Simulation summary

Y-Pt-Cu compound YPt2Cu (I4/mmm), (100) slab, 8.2 Å slab by r2SCAN+SOC -> work function Φ 3.65 eV